First-principles data

C<sub>14</sub>H<sub>18</sub>Ag<sub>2</sub>Cl<sub>4</sub>N<sub>2</sub> (C2/m)
functional: rVV10
remark: doubtful
hole mass (harmonic mean over directions): 2.644 m_e

ScGaAl<sub>2</sub>N<sub>4</sub> (P1)
functional: r2SCAN meta-GGA
hole mass (harmonic mean over directions): 1.391 m_e
energy relative to the Pm order with 46% unlike pairs: -1.771 meV/atom

ZrSnSe<sub>2</sub>S<sub>2</sub> (P-4), at a pressure of 3 GPa
functional: r2SCAN meta-GGA
remark: doubtful
hole mass (harmonic mean over directions): 1.089 m_e

C13H10N4O5 (C2)
functional: r2SCAN+D3(BJ)-ATM
remark: doubtful
hole mass (harmonic mean over directions): 3.853 m_e